First-principles data

[r²SCAN] amorphous In-Zn-O with In:Zn = 1:1, O atom (bonded to 4 In; 2.73 Å from the defect) at interstitial H (charge -1; as H on metal; nearest metals Zn at 1.7 Å, In at 1.8 Å, In at 3.1 Å, Zn at 3.1 Å and In at 3.3 Å) (remark: not checked against measurements; a learned potential made the glass; usually not the lowest form at this charge; includes a lasting rearrangement of the glass; without the cell's charged background, about 0.2 eV higher per unit of positive charge; with the core hole its sign may differ): initial-state oxygen 1s core-electron binding energy minus its mean value in the film without defects = 0.09 eV, initial-state chemical shift of the O 1s XPS binding energy from the same atom's defect-free value = 0.14 eV
[optB88-vdW on rev-vdW-DF2 geometries] bare Cu(111) surface, ordered monolayer of the carboxylic acid C19H38O2 (R-COOH → RCOO* + ½ H2, R = octadecyl) (remark: this kind of calculation missed its lab check): packing density with the lowest energy per molecule among 3.64, 4.55 and 5.21 = 5.21 molecules/nm²